DFT results

Q: What does r²SCAN give for Ag₃In (Pmmn)?
A: The resistivity–mean free path product along the worst axis is 10.7 ×10⁻¹⁶ Ω m².